First-principles data

Within r²SCAN, a (001)-oriented surface of Ni₂ZrP₂ (space group No. 139) (terminated by half a plane of Zr, with P beneath) is found to have a tensile surface stress averaged over directions of 0.3 N/m.